DFT results

| compound | symmetry | experiment | theory | result |
|---|---|---|---|---|
| lithium copper iron fluoride (LiCuFeF<sub>6</sub>) | P4<sub>2</sub>nm | - | r2SCAN+U | volumetric mass density 4.08 g/cc; energy relative to competing phases 10 meV atom⁻¹ |
| yttrium cobalt silicide (YCo<sub>2</sub>Si) | R-3m | - | DFT (PBE) | volumetric mass density 6.04 g/cc; energy relative to competing phases 104 meV atom⁻¹; cohesion energy 5.19 eV per atom; total DOS at the Fermi energy 0.88 per eV per atom |
| Rh2IrPt | P3m1 | - | DFT (r2SCAN) | volumetric mass density 17.28 g/cc; energy relative to competing phases 13 meV atom⁻¹; cohesion energy 5.93 eV per atom; total DOS at the Fermi energy 1.26 per eV per atom |
| magnesium cobalt iron oxide (Mg<sub>3</sub>Co<sub>2</sub>Fe<sub>2</sub>O<sub>8</sub>) | C2/m | - | r2SCAN+U | volumetric mass density 4.87 g/cc; energy relative to competing phases 83 meV atom⁻¹ |
| iron cobalt silicide (Fe<sub>3</sub>Co<sub>5</sub>Si<sub>6</sub>) | P-1 | - | DFT (r2SCAN) | volumetric mass density 7.11 g/cc; cohesion energy 5.04 eV per atom; total DOS at the Fermi energy 0.199 per eV per atom |
| CoO (cobalt(II) oxide) | P6<sub>3</sub>/mmc | CoO (fcc, Fm-3m): density = 6.45 g/cm³ | r2SCAN+U | volumetric mass density 6.42 g/cc; energy relative to competing phases 22 meV atom⁻¹ |
| europium copper oxide (EuCuO<sub>2</sub>) | R-3m | - | DFT (PBE) | volumetric mass density 6.11 g/cc; energy relative to competing phases -37 meV atom⁻¹; cohesion energy 4.93 eV per atom; total DOS at the Fermi energy 1.29 per eV per atom |
| NiAs-type PtSn | P63/mmc | density = 13.18 g/cm³ (niggliite, nickeline group) | DFT (r2SCAN) | volumetric mass density 12.84 g/cc; energy relative to competing phases -84 meV atom⁻¹; cohesion energy 5.08 eV per atom; total DOS at the Fermi energy 0.34 per eV per atom |